Computed values

[LDA] (10-10)-oriented trigonal CdCa2O3 surface (P-3m1), t_film = 5.9 Å (remark: doubtful: it includes the strain energy of another functional's geometry): surface formation energy = 1.70 J/m²
[r²SCAN] (100)-oriented tetragonal TiRb2Cl4Br2 surface (I4/mmm), t_film = 7.1 Å: surface formation energy = 0.11 J/m²
[HISS] Ru2MoNb3, film with its surfaces parallel to the (010) planes, around 13 Å thick, {110} surface in the parent cubic setting, substitutional Ni on the outermost Ru sites: near-Fermi-level density of states (DOS, window half-width ≈ 0.2 eV) = 0.570 states/eV per atom
[PBEsol] La2Pt2In (P4/mbm), (100) surface, 3.9 Å film (remark: doubtful): near-Fermi-level density of states (DOS, window half-width ≈ 0.2 eV) = 0.886 states/eV per atom
[HSE03] Y4CuZn2Ga (R-3m), (11-20) surface, 7.4 Å film: workfunction = 3.63 eV
[r2SCAN+D3(BJ)] CdCN2 (I-42d), (110) surface, 13.8 Å film: calculated min. direct gap = 2.973 eV
[PBEsol] (10-10)-oriented trigonal RuV2 surface (P-3m1), t_film = 10.7 Å: near-Fermi-level density of states (DOS, window half-width ≈ 0.2 eV) = 1.017 states/eV per atom
[r2SCAN+rVV10] (10-11)-oriented hexagonal Mg3Ba surface (P6_3/mmc), t_film = 8.2 Å (remark: doubtful): near-Fermi-level density of states (DOS, window half-width ≈ 0.2 eV) = 0.874 states/eV per atom
[HSE06+D3] monoclinic GaAl5In2Te4S4 (Cm): average volume per atom = 27.3 Å^3/atom
[PET-OMat-S (machine-learned potential)] CoSn8 (P-62m), (10-10) surface, 13.9 Å film: surface formation energy = 0.23 J/m²
[r²SCAN] monoclinic LaTeO4F (C2/m), neutral O vacancy (V_O) (site 1 of 3), 28-atom supercell, elemental reference states: formation energy E_f = 0.54 eV
[PBEsol] hexagonal Au3Yb7 (P6_3mc), La atom occupying an Yb lattice site (La_Yb) (site 1 of 3), 1/28 substitution (remark: doubtful: two programs disagree under PBEsol): near-Fermi-level density of states (DOS, window half-width ≈ 0.4 eV) = 6.345 states/eV per atom
[HSE06] (110)-oriented monoclinic Pb2HgBr4 surface (C2/m), t_film = 12.7 Å: E_vac − E_VBM = 6.26 eV
[PBEsol] Ti3Ni (P63/mmc): ρ = 5.749 g/cc, avg. NN distance rNN = 2.631 Å, unit-cell edge length a = 5.424 Å, lattice constant c = 4.587 Å, average bond length from Ti to its 12 closest atoms = 2.751 Å, average bond length from Ni to its 12 closest atoms = 2.727 Å
[r²SCAN] BaCaZnSb2 (Cmc21), neutral Zn vacancy, 30-atom cell: calculated largest energy gap near the Fermi level = 0.400 eV, calculated ε(lowest unoccupied) − ε(highest occupied) = 0.000 eV
[HISS] trigonal SnMn2F6 (P-31m): net magnetization = 1.11 Bohr magnetons per atom
[MACE-MPA-0 (machine-learned potential)] (110)-oriented tetragonal Pd4ZrCa3 surface (P4/mmm), t_film = 7.2 Å: surface formation energy = 0.78 J/m²
[EAM (force field)] cubic W5Ta3 (Im-3m): Hill shear modulus = 116.4 GPa, modulus of elasticity (Hill average) = 303.8 GPa, single-crystal elastic constant C11 = 391.9 GPa, single-crystal elastic constant C12 = 194.3 GPa, single-crystal elastic constant C44 = 129.8 GPa, maximum zone-centre vibrational frequency of the computational cell = 213.2 cm^-1
[r2SCAN+rVV10] (101)-oriented tetragonal Ir2FeTi3 surface (P4/mmm), t_film = 14.0 Å: near-Fermi-level density of states (DOS, window half-width ≈ 0.2 eV) = 0.661 states/eV per atom
[r²SCAN] hexagonal CdPdY (P-62m): formation enthalpy = -0.74 eV per atom
[HSE06] (010)-oriented orthorhombic AlCoNb surface (Pnma), t_film = 3.9 Å: near-Fermi-level density of states (DOS, window half-width ≈ 0.2 eV) = 0.397 states/eV per atom
[HSE06] monoclinic Cd2Mg2Te3Se (C2): aggregate shear-wave velocity VS = 1.774 km/s, Debye temperature from elastic constants = 185.5 K
[HSEsol] Al2Cr, film with its surfaces parallel to the (001) planes, approx. thickness 12 Å, Ga instead of the outermost Al: net magnetization = 1.14 Bohr magnetons per atom
[PET-OMat-S (machine-learned potential)] Fe3Co4Pt (I4/mmm), neutral Co vacancy, 32-atom cell, from the pure elements: formation energy E_f = 1.26 eV